Calculated properties

| Crystal | Functional | Remark | Result |
|---|---|---|---|
| Sb–Se–S glass (39 at.% Sb, 27 at.% Se and 34 at.% S) | r²SCAN+rVV10 | a learned potential made the glass | mean Born charge (S) -2.29 e; mean Born charge (Sb) 3.34 e; mean Born charge (Se) -1.96 e |
| aluminum lanthanum oxide glass (La/(Al+La) = 0.25) | r²SCAN+rVV10 | a learned potential made the glass | mean Born charge (Al) 2.71 e; mean Born charge (La) 3.95 e; mean Born charge (O) -2.01 e |
| SiLiBOx glass (Si:Li:B = 59:30:11) | r²SCAN+rVV10 | a learned potential made the glass | mean Born charge (B) 2.18 e; mean Born charge (Li) 1.06 e; mean Born charge (O) -1.63 e; mean Born charge (Si) 3.19 e |
| AlTeOx glass (Al:Te = 75:25) | r²SCAN+rVV10 | a learned potential made the glass | mean Born charge (Al) 2.88 e; mean Born charge (O) -1.92 e; mean Born charge (Te) 3.84 e |
| SiN glass (atomic ratio Si:N = 46:54, 2.994 g/cc) | r²SCAN+rVV10 | a learned potential made the glass | mean Born charge (N) -2.61 e; mean Born charge (Si) 3.06 e |
| amorphous Al76Si12Zr12 oxide | r²SCAN+rVV10 | a learned potential made the glass | mean Born charge (Al) 2.83 e; mean Born charge (O) -1.91 e; mean Born charge (Si) 3.26 e; mean Born charge (Zr) 4.58 e |
| LaTaAlOx glass (La:Ta:Al = 40:35:25) | r²SCAN+rVV10 | a learned potential made the glass | mean Born charge (Al) 2.95 e; mean Born charge (La) 4.25 e; mean Born charge (O) -2.36 e; mean Born charge (Ta) 5.55 e |
| AlYHfOx glass (Al:Y:Hf = 49:29:22) | r²SCAN+rVV10 | a learned potential made the glass | mean Born charge (Al) 2.80 e; mean Born charge (Hf) 4.62 e; mean Born charge (O) -2.15 e; mean Born charge (Y) 3.72 e |
| AlCaBSiOx glass (Al:Ca:B:Si = 61:17:14:8) | r²SCAN+rVV10 | a learned potential made the glass | mean Born charge (Al) 2.67 e; mean Born charge (B) 2.13 e; mean Born charge (Ca) 2.36 e; mean Born charge (O) -1.77 e; mean Born charge (Si) 3.03 e |
| TaTiGeNbOx glass (Ta:Ti:Ge:Nb = 52:21:20:7) | r²SCAN+rVV10 | a learned potential made the glass | mean Born charge (Ge) 4.02 e; mean Born charge (Nb) 5.87 e; mean Born charge (O) -2.38 e; mean Born charge (Ta) 6.08 e; mean Born charge (Ti) 5.05 e |
| amorphous Sn80Si12Zn8 oxide | r²SCAN+rVV10 | a learned potential made the glass | mean Born charge (O) -2.02 e; mean Born charge (Si) 3.43 e; mean Born charge (Sn) 4.10 e; mean Born charge (Zn) 2.33 e |
| InAlSnGaOx glass (In:Al:Sn:Ga = 73:13:8:6) | r²SCAN+rVV10 | a learned potential made the glass | mean Born charge (Al) 2.80 e; mean Born charge (Ga) 2.92 e; mean Born charge (In) 3.26 e; mean Born charge (O) -2.10 e; mean Born charge (Sn) 3.98 e |